Relaxed structures from a DFT study of a recoiling Hf atom in HfO2; monoclinic baddeleyite structure, axes a < b < c, β = 99°, bonded to 7 O, 192-atom cell at 0 K, 10° from pointing at a bonded neighbour, on a line that passes 0.4 Å from the O atom 2.2 Å ahead

They can include metastable forms, forms that only their symmetry keeps from distorting, and reference structures, such as a clean host or a free molecule. Many lattices were held, and may come from another functional. Learned potentials proposed many of the starting structures, and made any amorphous part.

A supercell after a recoil (64 Hf and 128 O atoms), relaxed in r2SCAN:
192
Lattice="8.4685 0 10.3744 6.806 -5.1587 -10.4056 10.183 10.3175 -0.0208" pbc="T T T"
Hf 15.69 4.824 -9.486
O 14.341 3.578 -8.869
O 9.314 -1.663 -8.657
O 11.114 1.365 -8.161
O 16.67 3.884 -8.03
O 11.672 -1.099 -7.92
O 13.44 1.9 -7.294
Hf 10.303 -2.158 -6.874
Hf 15.208 2.933 -6.919
Hf 12.299 0.456 -6.564
O 14.013 -0.62 -6.376
O 19.329 4.563 -6.399
O 13.952 4.404 -6.266
O 8.868 -0.935 -6.163
O 10.679 1.435 -5.56
O 15.791 1.373 -5.567
O 10.763 -3.609 -5.504
O 15.604 6.675 -5.452
O 6.133 -1.203 -5.29
O 11.294 -1.144 -5.308
O 16.163 3.814 -5.271
O 11.168 3.93 -5.312
O 13.076 1.192 -4.793
O 8.026 -3.967 -4.663
O 7.954 0.979 -4.626
O 12.948 6.087 -4.604
Hf 19.664 5.099 -4.526
O 14.096 -2.216 -4.373
Hf 14.608 -0.08 -4.443
Hf 14.774 5.054 -4.404
Hf 9.614 -0.137 -4.308
Hf 16.894 2.448 -3.962
Hf 6.727 -2.741 -3.936
Hf 11.922 -2.602 -3.931
Hf 11.843 2.509 -3.912
O 18.625 3.551 -3.7
O 3.349 -1.626 -3.606
O 8.375 -1.527 -3.554
O 8.478 3.492 -3.63
O 13.527 3.604 -3.604
O 13.061 -0.694 -3.068
O 10.334 1.312 -2.963
O 10.375 -3.808 -2.928
O 5.185 1.337 -2.914
O 15.343 1.366 -2.945
O 10.255 6.489 -2.913
O 15.338 6.491 -2.902
O 15.989 -1.078 -2.799
O 5.648 -1.159 -2.684
O 10.673 -1.22 -2.724
O 10.759 3.997 -2.7
O 15.882 4.006 -2.71
O 20.952 3.96 -2.749
Hf 14.399 -2.172 -2.384
O 7.502 1.768 -2.006
O 12.599 1.837 -2.018
O 17.682 1.79 -2.041
O 17.66 6.921 -2.04
O 12.537 7.005 -1.97
O 12.64 -3.261 -1.897
Hf 9.16 -2.299 -1.759
Hf 14.299 2.931 -1.784
Hf 19.373 2.883 -1.815
Hf 9.224 2.841 -1.736
Hf 14.291 8.031 -1.743
Hf 11.582 0.215 -1.45
Hf 21.516 5.386 -1.414
Hf 6.305 0.28 -1.296
Hf 16.514 0.357 -1.331
Hf 11.403 5.459 -1.291
Hf 16.469 5.462 -1.319
O 18.193 4.357 -1.054
O 23.329 4.434 -1.07
O 8.004 -0.811 -0.992
O 18.164 -0.833 -0.992
O 2.985 -0.707 -1.032
O 8.03 4.35 -1.032
O 13.14 4.424 -1.042
O 13.187 -0.99 -0.799
O 14.982 -3.604 -0.573
O 9.9 1.348 -0.384
O 19.995 1.399 -0.369
O 4.758 1.414 -0.308
O 14.919 1.413 -0.321
O 19.962 6.524 -0.333
O 9.828 6.584 -0.323
O 14.913 6.579 -0.329
O 20.521 3.921 -0.186
O 10.392 9.09 -0.154
O 10.367 -1.313 -0.118
O 5.245 -1.241 -0.09
O 15.452 -1.177 -0.054
O 5.23 3.91 -0.089
O 10.33 3.887 -0.118
O 15.429 3.908 -0.115
Hf 13.287 -2.759 0.092
O 12.2 0.933 0.514
O 7.063 0.937 0.614
O 1.918 0.971 0.646
O 17.243 0.956 0.569
O 12.101 6.018 0.629
O 7.04 6.081 0.599
O 17.203 6.077 0.6
O 22.238 6.136 0.558
Hf 8.78 -0.121 0.823
Hf 18.962 -0.107 0.818
Hf 18.909 5 0.811
Hf 3.673 -0.122 0.894
Hf 13.915 0.045 0.941
Hf 8.773 5.002 0.876
Hf 13.854 5.024 0.861
Hf 16.123 -2.58 1.157
Hf 21.151 2.46 1.236
Hf 5.914 2.436 1.307
Hf 10.973 2.423 1.264
Hf 16.084 2.48 1.298
Hf 10.998 7.593 1.318
Hf 16.056 7.616 1.286
Hf 10.664 -2.718 1.417
O 12.722 3.472 1.545
O 17.774 3.508 1.547
O 12.751 8.619 1.474
O 7.64 -1.676 1.565
O 12.608 -1.607 1.587
O 7.614 3.481 1.571
O 14.374 -3.588 1.841
O 9.425 1.315 2.236
O 4.263 1.389 2.3
O 14.546 1.364 2.32
O 9.406 6.442 2.27
O 14.516 6.479 2.251
O 19.454 6.46 2.298
O 20.071 4.005 2.438
O 9.873 -1.181 2.506
O 15.019 -1.195 2.511
O 9.915 3.941 2.47
O 15.007 3.982 2.492
O 15.031 9.192 2.451
O 11.765 1.74 3.134
O 21.836 6.95 3.126
O 16.846 1.765 3.168
O 11.706 7.004 3.205
O 16.741 7.026 3.236
O 6.552 1.855 3.26
Hf 18.513 2.901 3.448
Hf 13.421 8.091 3.446
Hf 13.44 -2.346 3.519
Hf 8.303 2.885 3.53
Hf 13.427 2.89 3.466
Hf 18.447 8.049 3.5
Hf 10.575 0.283 3.872
Hf 15.668 0.288 3.927
Hf 10.533 5.445 3.868
Hf 20.711 5.439 3.907
Hf 15.611 5.466 3.89
Hf 5.41 0.275 3.954
O 7.193 -0.683 4.139
O 12.264 4.374 4.138
O 17.346 4.407 4.133
O 12.269 -0.844 4.173
O 9.068 1.37 4.803
O 14.099 1.413 4.863
O 14.053 6.579 4.853
O 19.108 6.576 4.869
O 9.529 3.926 5.03
O 9.474 -1.26 5.085
O 14.57 3.917 5.082
O 14.658 9.051 5.071
O 11.365 0.968 5.73
O 11.291 6.1 5.767
O 16.331 6.056 5.808
O 6.082 0.789 5.931
Hf 7.899 -0.129 6.04
Hf 13.008 5.063 6.033
Hf 13.03 -0.158 6.059
Hf 18.068 5.039 6.051
Hf 10.209 2.462 6.379
Hf 15.214 2.455 6.489
Hf 15.199 7.623 6.464
Hf 20.297 7.598 6.474
O 11.887 3.53 6.747
O 16.985 8.607 6.702
O 8.684 1.306 7.377
O 13.64 6.488 7.453
O 14.167 3.99 7.687
O 19.233 9.166 7.657
O 10.891 1.823 8.345
O 15.939 6.991 8.397
Hf 12.599 2.879 8.644
Hf 17.674 8.029 8.615
Hf 9.752 0.302 9.027
Hf 14.809 5.458 9.076
